First-principles data

With r2SCAN meta-GGA, we obtain for LiAg$_2$Ga$_3$O$_6$ (C2/m) (remark: doubtful: the cell and its end members may not have kept one structure) a mixing energy relative to AgGaO$_2$ and LiGaO$_2$ in the R$\bar{3}$m structure of 86.14 meV atom⁻¹.